r²SCAN + spin-orbit coupling run on monoclinic Rb2CeBr6 [#14] finished: valence spin splitting = 0.00 meV, valence spin splitting coefficient α = 0.00 eV Å, conduction spin splitting = 0.00 meV, conduction spin splitting coefficient α = 0.00 eV Å
r²SCAN + spin-orbit coupling run on tetragonal Ba5Sb2OS [#123] finished: valence spin splitting = 0.00 meV, valence spin splitting coefficient α = 0.00 eV Å, conduction spin splitting = 0.00 meV, conduction spin splitting coefficient α = 0.00 eV Å
r²SCAN + spin-orbit coupling run on monoclinic ZnSnP4O12 [#15] finished: valence spin splitting = 0.00 meV, valence spin splitting coefficient α = 0.00 eV Å, conduction spin splitting = 0.00 meV, conduction spin splitting coefficient α = 0.00 eV Å
r²SCAN + spin-orbit coupling run on monoclinic InSbSe [#8] finished: valence spin splitting = 50 meV, conduction spin splitting = 18 meV, conduction spin splitting coefficient α = 0.47 eV Å
r²SCAN + spin-orbit coupling run on triclinic C12H17NO5S [#2] finished: valence spin splitting = 0.00 meV, valence spin splitting coefficient α = 0.00 eV Å, conduction spin splitting = 0.00 meV, conduction spin splitting coefficient α = 0.00 eV Å
r²SCAN + spin-orbit coupling run on trigonal PtSeS [#156] finished: valence spin splitting = 31 meV, valence spin splitting coefficient α = 0.26 eV Å, conduction spin splitting = 130 meV
r²SCAN + spin-orbit coupling run on orthorhombic BaCaMgSbP [#36] finished: valence spin splitting = 27 meV, valence spin splitting coefficient α = 0.68 eV Å, conduction spin splitting = 0.00 meV
r²SCAN + spin-orbit coupling run on orthorhombic Cu2SiSe3 [#36] finished: valence spin splitting = 6 meV, conduction spin splitting = 0.00 meV, conduction spin splitting coefficient α = 0.09 eV Å
r²SCAN + spin-orbit coupling run on triclinic C20H17NO2 [#1] finished: valence spin splitting = 0.00 meV, conduction spin splitting = 0.00 meV
r²SCAN + spin-orbit coupling run on monoclinic Ra2AcNbO6 [#12] finished: valence spin splitting = 0.00 meV, valence spin splitting coefficient α = 0.00 eV Å, conduction spin splitting = 0.00 meV, conduction spin splitting coefficient α = 0.00 eV Å
r²SCAN + spin-orbit coupling run on monoclinic Ba2(C2HO4)2(C2O4)·2H2O [#14] finished: valence spin splitting = 0.00 meV, valence spin splitting coefficient α = 0.00 eV Å, conduction spin splitting = 0.00 meV, conduction spin splitting coefficient α = 0.00 eV Å
r²SCAN + spin-orbit coupling run on ScInO3 [R-3] finished: valence spin splitting = 0.00 meV, valence spin splitting coefficient α = 0.00 eV Å, conduction spin splitting = 0.00 meV, conduction spin splitting coefficient α = 0.00 eV Å